Crystal	Symmetry	Case	Theory	Remark	Result
Rh	-	after r2SCAN structural relaxation	r²SCAN+SOC + Boltzmann transport with a constant mean free path	not checked against measurements	transverse orbital magnetoresistance Δρ/ρ (averaged over three axes, with field times mean free path at 100 T nm) 0.52 %; transverse orbital magnetoresistance Δρ/ρ (averaged over three axes, with field times mean free path at 1000 T nm) 19 %; longitudinal orbital magnetoresistance Δρ/ρ (averaged over three axes, with field times mean free path at 100 T nm) 0.26 %; longitudinal orbital magnetoresistance Δρ/ρ (averaged over three axes, with field times mean free path at 1000 T nm) 8.3 %
Al3Nb	I4/mmm	titanium incorporated on the niobium sublattice, Strukturbericht D0_22	LAK + defect scattering theory	not checked against measurements; only the initial slope, as a whole at.% may add far less; may not be converged with the cell's size	residual resistivity in the dilute limit (averaged over directions) 108 μΩ cm per at.%